Simulation summary

HSEsol gives Sc4S (R-3m) a calculated band gap of 0.00 eV.

B3PW91 gives IF$_{5}$ (Cmc2$_{1}$) a calculated band gap of 6.66 eV.

r2SCAN predicts that Zr$_{4}$PdLi (P4/mmm) has a volume of 20.7 Å³ per atom.

PBEsol gives LaSc$_{2}$In$_{3}$ (P4/mmm) an elastic constant C33 of 90.38 GPa, an elastic constant C44 of 56.33 GPa and a Poisson's ratio (Hill average) of 0.316.

r2SCAN predicts that Ta4C3Si (Pmm2) (on the lattice of Mo4C3Si) has a mean distance to the nearest neighbour of 2.217 Å and a mean distance from the Ta site to its 6 nearest neighbours of 2.283 Å.

HSE06 gives β-Si$_{3}$N$_{4}$ a calculated smallest direct gap of 6.043 eV. As measured, Si3N4 (γ, spinel, Fd-3m) has a band gap of 5.05 eV.

LDA gives SbGa$_{3}$P$_{2}$As$_{2}$ (P3m1) (at a pressure of 4 GPa) a density of states within about 0.2 eV of the Fermi level of 0.268 states/eV per atom.

LDA gives V2Ir3Sn (P4/mmm) a density of states within about 0.2 eV of the Fermi level of 0.919 states/eV per atom.